Computed values

1. Y-substituted wurtzite ZnO (cation-site fraction 12.5%) with compensating cation vacancies (cation-site fraction 6.25%), 0 GPa, one Zn39Y6O48 quasirandom supercell, spatially uniform +P to −P switching through P6_3/mmc: DFT-r2SCAN (remark: not checked against measurements; includes an atom's hop to another site) switching barrier 122.9 meV per formula unit, energy of the reversed state relative to the start, with the dopants left in place 29.7 meV per formula unit
2. wurtzite AlN co-doped with Mg (16.7% of cation sites) and Hf (16.7% of cation sites), (0001) thin film, +3% epitaxial strain, one Al32Mg8Hf8N48 SQS supercell, lowest unconstrained path found for ferroelectric switching of 48 f.u.: HSE06 on r2SCAN+rVV10 geometries (remark: not checked against measurements) switching barrier 46.0 meV per formula unit
3. polar orthorhombic (Pca21) HfO2 with Y on 12.5% of the cation sites and Mo on 6.25% of the cation sites, stress-free, one quasi-random Hf26Y4Mo2O64 cell, uniform polarization reversal with the polar and spacer layers swapping roles: HSE06 on r2SCAN+rVV10 geometries (remark: not checked against measurements; may be too low, as this method's own top may lie elsewhere; another path to the same state is lower) switching barrier 27.2 meV per formula unit
4. Pca2₁ Hf0.5Zr0.5O2 with 3.12% Sr on cation sites, compensated by vacancies on 1.56% of O sites, (111) film with ε_xx = ε_yy = -2% in the film plane, one Zr16Hf15SrO63 SQS supercell, homogeneous reversal, former spacer layers carrying the polarization afterwards and former polar layers acting as spacers: DFT-PBEsol (remark: not checked against measurements) switching barrier 43.9 meV per formula unit, energy of the reversed state relative to the start, with the dopants left in place 29.9 meV per formula unit, spontaneous polarization (half the charge switched along c) 51.4 μC/cm²
5. polar orthorhombic (Pca21) HfO2 with Gd on 6.25% of the cation sites and compensating vacancies on 1.56% of the O sites, (111) film at +2% biaxial strain, one quasi-random Hf30Gd2O63 cell, uniform polarization reversal with oxygen crossing the cation planes, through Pbcm: r2SCAN+rVV10 (remark: not checked against measurements) switching barrier 171.1 meV per formula unit, energy of the reversed state relative to the start, with the dopants left in place -1.4 meV per formula unit, spontaneous polarization (half the charge switched along c) 70.3 μC/cm², spontaneous polarization (normal to the film) 40.0 μC/cm²
6. polar orthorhombic (Pca21) ZrO2 with Ce on 12.5% of the cation sites, (111) film with ε_xx = ε_yy = +2% in the film plane, one Zr28Ce4O64 SQS supercell, homogeneous reversal, former spacer layers carrying the polarization afterwards and former polar layers acting as spacers: DFT-r2SCAN (remark: not checked against measurements) switching barrier 16.5 meV per formula unit, energy of the reversed state relative to the start, with the dopants left in place 5.4 meV per formula unit, spontaneous polarization (half the charge switched along c) 39.5 μC/cm²
7. polar orthorhombic (Pca21) ZrO2 with La on 6.25% of the cation sites and H on 3.12% of the anion sites, stress-free, one quasi-random Zr30La2O62H2 cell, lowest unconstrained path found for polarization reversal in 32 formula units: DFT-r2SCAN (remark: not checked against measurements) switching barrier 41.4 meV per formula unit
8. wurtzite AlN co-doped with In (4.17% of cation sites) and La (4.17% of cation sites), 0 GPa, one Al44In2La2N48 quasirandom supercell, spatially uniform +P to −P switching through P6_3/mmc: DFT (LDA) (remark: not checked against measurements) switching barrier 235.5 meV per formula unit, energy of the reversed state relative to the start, with the dopants left in place 1.6 meV per formula unit, spontaneous polarization (half the charge switched along c) 131.0 μC/cm²
9. wurtzite AlN co-doped with Zn (16.7% of cation sites) and Hf (16.7% of cation sites), (0001) thin film, +3% epitaxial strain, one Al32Zn8Hf8N48 SQS supercell, lowest unconstrained path found for ferroelectric switching of 48 f.u.: HSE06 on r2SCAN+rVV10 geometries (remark: not checked against measurements) switching barrier 56.3 meV per formula unit
10. Pca2₁ HfO2 with 12.5% Y on cation sites, compensated by vacancies on 3.12% of O sites, film orientation (111), biaxial strain 0%, one Hf28Y4O62 SQS, switching path: uniform, via tetragonal: HSE06 on r2SCAN+rVV10 geometries (remark: not checked against measurements; the tetragonal structure is distorted) switching barrier 39.8 meV per formula unit
11. polar orthorhombic (Pca21) HfO2 with uncompensated vacancies on 1.56% of the O sites, (001) film at 0% biaxial strain, Hf32O63 cell, lowest unconstrained path found for polarization reversal in 32 formula units: HSE06 on r2SCAN+rVV10 geometries (remark: not checked against measurements; a path that begins at a vacancy wasn't tried) switching barrier 41.1 meV per formula unit
12. ferroelectric Pca21-phase ZrO2 with uncompensated V_O (3.12% of O sites), (111) film at +2% biaxial strain (Zr32O62 cell), homogeneous reversal with exchange of polar and spacer layer roles: r2SCAN+rVV10 (remark: not checked against measurements) switching barrier 31.1 meV per formula unit, energy of the reversed state relative to the start, with the dopants left in place 14.2 meV per formula unit, spontaneous polarization (half the charge switched along c) 48.8 μC/cm², spontaneous polarization (normal to the film) 27.8 μC/cm²
13. polar orthorhombic (Pca21) HfO2 with Sn on 6.25% of the cation sites, ε = 0% (biaxial), (001) film, Hf30Sn2O64 SQS supercell, uniform P reversal, oxygen moving across the cation planes via a Pbcm structure: r2SCAN+rVV10 (remark: not checked against measurements) switching barrier 168.2 meV per formula unit, energy of the reversed state relative to the start, with the dopants left in place 0.2 meV per formula unit, spontaneous polarization (half the charge switched along c) 69.5 μC/cm²
14. Pca2₁ HfO2 with 6.25% Lu on cation sites, compensated by vacancies on 1.56% of O sites, (111) thin film, +2% epitaxial strain, one Hf30Lu2O63 SQS supercell, lowest unconstrained path found for ferroelectric switching of 32 f.u.: HSE06 on r2SCAN+rVV10 geometries (remark: not checked against measurements; the path passes a structure below both polar states) switching barrier 33.1 meV per formula unit
15. Pca2₁ ZrO2 with 6.25% In on cation sites, compensated by vacancies on 1.56% of O sites, (111) film with ε_xx = ε_yy = -2% in the film plane, one Zr30In2O63 SQS supercell, homogeneous reversal, former spacer layers carrying the polarization afterwards and former polar layers acting as spacers: DFT (LDA) (remark: not checked against measurements) switching barrier 26.7 meV per formula unit, energy of the reversed state relative to the start, with the dopants left in place 16.0 meV per formula unit, spontaneous polarization (half the charge switched along c) 54.3 μC/cm²
16. polar orthorhombic (Pca21) Hf0.5Zr0.5O2 with Ta on 12.5% of the cation sites and N on 6.25% of the anion sites, stress-free, one quasi-random Hf14Zr14Ta4O60N4 cell, lowest unconstrained path found for polarization reversal in 32 formula units: DFT-PBEsol (remark: not checked against measurements) switching barrier 54.1 meV per formula unit
17. polar orthorhombic Pca21 phase of ZrO2 codoped with nitrogen on 1.56% and fluorine on 1.56% of the anion sites, mechanically free Zr32O62NF cell, single-domain switching by way of Pbcm, oxygen traversing the cation layers: DFT-PBEsol (remark: not checked against measurements) switching barrier 134.0 meV per formula unit, energy of the reversed state relative to the start, with the dopants left in place 2.9 meV per formula unit, spontaneous polarization (half the charge switched along c) 65.6 μC/cm²
18. polar orthorhombic (Pca21) ZrO2 with Si on 3.12% of the cation sites and Ce on 3.12% of the cation sites, zero stress, one Zr30SiCeO64 SQS supercell, best unconstrained minimum-energy path found for switching 32 f.u.: DFT (LDA) (remark: not checked against measurements; the path passes a structure below both polar states; its saddle is one of uniform reversal) switching barrier 7.1 meV per formula unit
19. wurtzite AlN co-doped with Ca (16.7% of cation sites) and Hf (16.7% of cation sites), (0001) epitaxial film, biaxial strain of -3%, alloy modelled by one Al32Ca8Hf8N48 SQS, spatially uniform P reversal passing through hexagonal BN-like layers: HSE06 on r2SCAN+rVV10 geometries (remark: not checked against measurements; the saddle didn't fully converge) switching barrier 461.7 meV per formula unit
20. polar orthorhombic (Pca21) ZrO2 with Ti on 12.5% of the cation sites, (001) thin film, +2% epitaxial strain, one Zr28Ti4O64 SQS supercell, lowest unconstrained path found for ferroelectric switching of 32 f.u.: r2SCAN+rVV10 (remark: not checked against measurements; the path passes a structure below both polar states; its saddle is one of uniform reversal) switching barrier 0.3 meV per formula unit
21. polar orthorhombic (Pca21) ZrO2 with La on 12.5% of the cation sites and Mo on 6.25% of the cation sites, stress-free, one quasi-random Zr26La4Mo2O64 cell, lowest unconstrained path found for polarization reversal in 32 formula units: DFT-r2SCAN (remark: not checked against measurements; the path passes a structure below both polar states; its saddle is one of uniform reversal) switching barrier 0.1 meV per formula unit
22. polar orthorhombic (Pca21) HfO2 with Y on 6.25% of the cation sites and Nb on 6.25% of the cation sites, (001) thin film, -2% epitaxial strain, one Hf28Y2Nb2O64 SQS supercell, lowest unconstrained path found for ferroelectric switching of 32 f.u.: DFT (LDA) (remark: not checked against measurements; the path passes a structure below both polar states) switching barrier 32.2 meV per formula unit
23. wurtzite AlN co-doped with Ca (16.7% of cation sites) and Sn (16.7% of cation sites), zero stress, one Al32Ca8Sn8N48 SQS supercell, best unconstrained minimum-energy path found for switching 48 f.u.: DFT-PBEsol (remark: not checked against measurements) switching barrier 59.0 meV per formula unit
24. polar orthorhombic (Pca21) ZrO2 with Ge on 6.25% of the cation sites and Sn on 6.25% of the cation sites, unstressed, one Zr28Ge2Sn2O64 SQS, uniform polarization inversion, polar → tetragonal → reversed polar: DFT (LDA) (remark: not checked against measurements) switching barrier 18.1 meV per formula unit, energy of the reversed state relative to the start, with the dopants left in place 5.7 meV per formula unit, spontaneous polarization (half the charge switched along c) 45.1 μC/cm²